Formula & Case & Theory & Remark & Highest harmonic wavenumber of the adsorbate [cm⁻¹] \\
\hline
adsorbed AlCl3 on a fluorinated monoclinic ZrO2 (-111) surface carrying 18.0 F atoms per nm² & adsorbed as the whole molecule, 0.75 per square nanometre & r²SCAN+rVV10 & the surface is metastable, as it has a lower form; a bond of the surface opens & 633 \\